Computed values

| formula | symmetry | case | functional | remark | ΔE_sub [eV] |
|---|---|---|---|---|---|
| NiAg7 | Fm-3m | substitutional Mg impurity at the Ag site (Mg_{Ag}) (next to 12 Ag), sublattice concentration 1/28 | PET-OMAD-S (machine-learned potential) | - | -0.71 |
| HfZrGe2 | Pmc2_1 | substitutional As impurity at the Ge site (As_{Ge}) (next to 2 Ge, 4 Hf and 3 Zr), sublattice concentration 1/16 | HSE | doubtful: it includes the strain energy of another functional's geometry | -0.04 |
| Ti4Pt4GeSi3 | I-42m | Pb substituting for Si (site 2 of 2), 1 in 6 | WC | doubtful: it includes the strain energy of another functional's geometry | 1.93 |
| Bi2CuO4 | I4/mmm | In substituting for Cu, 1 in 5 | PET-MAD-S 1.6 (machine-learned potential) | - | -1.03 |
| Ca2CuGe2 | C2/m | substitutional Hf impurity at the Ca site (Hf_{Ca}) (11-fold site), sublattice concentration 1/12 | rev-vdW-DF2 | doubtful: it includes the strain energy of another functional's geometry | 0.67 |
| WRh3 | P63/mmc | Cu substituting for W, 1 in 6 | GGA-PBEsol | - | 1.41 |
| VNbCSn | P-3m1 | substitutional Cr impurity at the vanadium site (Cr_{V}), sublattice concentration 1/8 | GGA-PBEsol | - | 0.93 |
| MnFe3Si4 | R3 | substitutional Ge impurity at the Si site (Ge_{Si}) (next to 6 Fe, 1 Mn and 6 Si), sublattice concentration 1/16 | AM05 | doubtful: it includes the strain energy of another functional's geometry | 1.20 |
| beta-CoGa | - | substitutional Fe impurity at the Ga site (Fe_{Ga}), sublattice concentration 1/16 | r²SCAN | doubtful: the reference from which the result counts may be unsound | -0.46 |
| Nb3Au | Pm-3n | Pt substituting for Nb, 1 in 24 | r2SCAN+SOC | doubtful: it includes the strain energy of another functional's geometry | -0.89 |
| Sc2MnS4 | C2/m | substitutional Au impurity at the Mn site (Au_{Mn}), sublattice concentration 1/4 | GGA-PBEsol | - | 1.78 |
| In2Ga2NSb3 | C2 | S substituting for N, 1 in 4 | DFT-LDA | doubtful: it includes the strain energy of another functional's geometry | -0.78 |
| Sc2S3 (scandium(III) sulfide) | - | substitutional Bi impurity at the S site (Bi_{S}) (3-fold site) in a sheet, sublattice concentration 1/21 | HSE | doubtful: it includes the strain energy of another functional's geometry | 3.90 |
| rhombohedral nickel carbide | - | substitutional Zn impurity at the Ni site (Zn_{Ni}), sublattice concentration 1/24 | r²SCAN | - | 0.47 |
| RuCuAl2 | Fm-3m | Ge substituting for Al, 1 in 16 | rev-vdW-DF2 | - | 1.43 |
| chalcopyrite magnesium silicon phosphide | - | substitutional In impurity at the Mg site (In_{Mg}), sublattice concentration 1/10 | PET-OMat-S (machine-learned potential) | - | 1.09 |